Calculated properties

* gaseous PbMe4, name: tetramethyllead: G0W0@ωB97X-D3(BJ)//ωB97X-D3(BJ) negative of the energy of occupied level 1 relative to vacuum, counted from the highest, degenerate levels grouped 9.6 eV
* ZnO, Ag_Zn–N_O pair, charge +2, spin 1, about Cs symmetry, nucleus: Zn with 4 O at 1.92 to 2.11 Å, 2.89 Å from the atom with the most spin, mean of 2 alike: r²SCAN on HSE06 geometries (remark: the isotropic part lacks core polarization) ⁶⁷Zn isotropic hyperfine interaction A_iso 6.03 MHz, ⁶⁷Zn dipolar hyperfine coupling T (A∥ = a_iso + 2T) 1.17 MHz
* α-quartz SiO2, C_O–P_Si pair, spin magnetic moments of 0 and 1 μB in charge states +3 and +2, respectively: HISS (remark: one charge is never the lowest (negative U); the pair isn't bound at some charges; an unsure charge correction; one vibration describes it poorly; such barriers missed their lab check, and real ones can be far lower) classical barrier for hole capture at charge state +2 (configuration-coordinate diagram) 0.00 eV, Marcus hole-capture barrier, q = +2 0.03 eV
* Er-doped polar orthorhombic Hf0.5Zr0.5O2 (Pca2₁) with Er on 6.25% of cation sites and charge-compensating vacancies on 1.56% of O sites, (001) thin film, +2% epitaxial strain, one Hf15Zr15Er2O63 SQS supercell, lowest unconstrained path found for ferroelectric switching of 32 f.u.: HSE06 on r²SCAN+rVV10 geometries (remark: 4f levels left out) computed band gap (at the transition state) 5.00 eV
* the reaction CF2CCHC(CF2)O* → CFCCHC(CF2)O* + F* on Al/Cu-terminated θ-CuAl2(101): harmonic transition-state theory on optB88-vdW//rev-vdW-DF2 (remark: the same calculation in rev-vdW-DF2 missed its lab check on barriers; the surface itself rearranges) 300 °C reverse rate constant per site at unit coverages, log10(k/s⁻¹) -5.7
* alpha-Al2O3 in #167, Ge_Al–Zr_Al pair, charge +1, spin 1/2, about C3 symmetry, nucleus: Al with 6 O at 1.82 to 2.06 Å, 2.92 Å from the atom with the most spin, mean of 3 alike: HSE06 (remark: this charge is never the stable one; the isotropic part lacks core polarization) a_iso(²⁷Al) -4.16 MHz, ²⁷Al dipolar hyperfine coupling b (A∥ = a_iso + 2b) 0.49 MHz
* MoP in #187, free-standing (11-20) slab, 1.13 nm thick,, 7-atomic-layer slab, ordered Cl adsorption on the top side at a coverage of 5.6 × 10¹⁴ atoms/cm²: r2SCAN (remark: not checked against measurements; magnetic here, unlike the bulk, perhaps spuriously; the adsorbed atoms are so close that they probably repel and overlap) E_ads per Cl atom (vs. ½ Cl2, negative = exothermic, ZPE excluded) -2.70 eV
* N2O(ads) → NO(ads) + N(ads) on MeCp-covered Rh(111) (1.9 MeCp/nm²), in-plane cell area 1.57 nm²: rev-vdW-DF2 N–N separation in the transition state of the bond undergoing scission 1.67 Å, imaginary frequency of the transition state (magnitude, rigid slab) 310 cm^-1, q_ads(TS), net Bader charge -1.03 e, zero-point energy correction to the forward activation energy -0.04 eV
* splitting of the Si–Si bond of the SiGe model cluster SiF3-Si(SiH3)2GeH3 in water with OH⁻ as the etching species, 1 M etchant, 3 more waters treated explicitly, associative channel, distinct from the lowest-lying path found: r²SCAN-D4/SMD//B3LYP-D4 (remark: this method missed its lab check; rough, as a constrained structure stands in for a saddle) free energy of activation ΔG_act (25 °C, max. rise from reactants or any prior minimum) 38.9 kJ mol⁻¹
* Al(CH3)3 on CO-covered, Al-terminated RuAl(100) (CO coverage 11.2 nm⁻²), in-plane cell area 1.07 nm²: rev-vdW-DF2 (remark: this method missed its lab check on clean surfaces; it may split as it lands) binding energy to the surface (negative if bound) -0.30 eV
* BN in F-43m, interstitial Ni, in the lowest form on its migration path: r2SCAN (remark: not checked against measurements) lowest principal value of the force dipole tensor at defect charge q = 0 (positive when it dilates the crystal) 23.4 eV, intermediate eigenvalue of the elastic dipole tensor in charge state 0 (positive for lattice expansion) 45.0 eV, highest principal component of the elastic dipole tensor, P_max (charge state 0, positive for expansion of the host) 45.0 eV
* ligand redistribution Ti(CH3)3Br(g) + Al(CH3)3(g) → Ti(CH3)4(g) + Al(CH3)2Br(g): collision-limit rate theory on r²SCAN-D4//ωB97X-D3(BJ) (remark: not checked against measurements; no saddle was found, and the real rate may be far lower) common logarithm of an upper bound on the second-order rate coefficient in cm³ molecule⁻¹ s⁻¹ at 100 °C in the infinite-pressure limit -14.2, common logarithm of an upper bound on the second-order rate coefficient in cm³ molecule⁻¹ s⁻¹ at 200 °C in the infinite-pressure limit -13.1, common logarithm of an upper bound on the second-order rate coefficient in cm³ molecule⁻¹ s⁻¹ at 300 °C in the infinite-pressure limit -12.4, common logarithm of an upper bound on the second-order rate coefficient in cm³ molecule⁻¹ s⁻¹ at 400 °C in the infinite-pressure limit -11.9